Computed values

| Formula | Space group | Case | experiment | Method | Remark | Result |
|---|---|---|---|---|---|---|
| orthorhombic YGe₃ | Cmcm | -1% (100) biaxial strain | - | LDA | - | density of electronic states g(E) within roughly 0.2 eV on either side of the Fermi level 0.334 states/eV per atom |
| monoclinic ordered LaAl₀.₇₅Ga₀.₂₅ | C2/m | - | - | HSE | - | density of electronic states g(E) within roughly 0.2 eV on either side of the Fermi level 0.396 states/eV per atom; VRH shear modulus G 36.28 GPa; Young's modulus E in the Hill approximation 89.26 GPa; isotropic Poisson ratio (VRH) 0.230; polycrystalline longitudinal sound velocity 4.319 km s⁻¹; polycrystalline shear wave velocity 2.557 km s⁻¹ |
| monoclinic Au₆In₂Ge | C2/m | lattice fixed to that of Au₆In₂Ag | - | GGA-PBEsol | - | density of electronic states g(E) within roughly 0.2 eV on either side of the Fermi level 0.357 states/eV per atom |
| hexagonal Ru₂B₃ | P6₃/mmc | - | - | LDA | - | density of electronic states g(E) within roughly 0.2 eV on either side of the Fermi level 0.209 states/eV per atom |
| rhombohedral Nb₃VCrN₅ | R3m | - | - | GGA-PBEsol | - | density of electronic states g(E) within roughly 0.2 eV on either side of the Fermi level 0.562 states/eV per atom; spin polarization ratio near the Fermi energy -3.69 %; max. atomic spin moment m_s 1.893 Bohr magnetons |
| tetragonal SmPt₂Zn₂ | P4/mmm | +1.6% biaxial strain parallel to (110), zero out-of-plane strain | - | HSE | - | density of electronic states g(E) within roughly 0.2 eV on either side of the Fermi level 0.712 states/eV per atom; spin polarization ratio near the Fermi energy 56.70 % |
| hexagonal PuBr₃ | P6₃/m | - | - | r²SCAN | doubtful | density of electronic states g(E) within roughly 0.2 eV on either side of the Fermi level 1.208 states/eV per atom; spin polarization ratio near the Fermi energy 100 % |
| orthorhombic CoPd | Pmma | +3% biaxial strain parallel to (001), zero out-of-plane strain | unstrained CoPd (phase not stated): ordered moment = 2 μB (for Co, neutron diffraction) | LDA | - | density of electronic states g(E) within roughly 0.2 eV on either side of the Fermi level 1.223 states/eV per atom; mean Fermi velocity ⟨v_F⟩ 2.449 10⁵ m/s; spin polarization ratio near the Fermi energy -77.24 %; max. atomic spin moment m_s 1.877 Bohr magnetons; strain energy 35.32 meV/atom; average in-plane stress (tensile positive) 13.70 GPa |